{"compound": "CaHfO3 perovskite", "system": "biaxially strained (110) film, ε = -2%, Pnma structure, apc ≤ bpc, single domain, clamped (constant strain), T = 0 K", "method": "r2SCAN+rVV10 with PBEsol's Born charges and ε∞", "remark": "not checked against measurements", "smallest principal component of the static permittivity tensor": 22.3, "middle principal value of the diagonalised static permittivity tensor": 23.5, "static relative permittivity εr (maximum principal value)": 26.3}